First-principles data

| crystal | symmetry | functional | result |
|---|---|---|---|
| tetragonal Ba₅Pb₃ | I4/mcm | r2SCAN meta-GGA | net magnetic moment μ 0.00 μB/atom |
| orthorhombic YCo₂Si | Cmcm | r2SCAN+DMFT at 600 K with a fixed double counting | smaller of the magnetic-ion shares of the valence and conduction band edge states in DMFT, taken as 0 when no gap exists or a wide band sets it 0.00 % |
| orthorhombic MgSn₂O₃ | Pnma | HSE06 hybrid DFT | net magnetic moment μ 0.00 μB/atom |
| triclinic Y₁₃Co₂ | P1̄ | r2SCAN meta-GGA | rigidity modulus 23 GPa; elastic modulus (E) 58 GPa |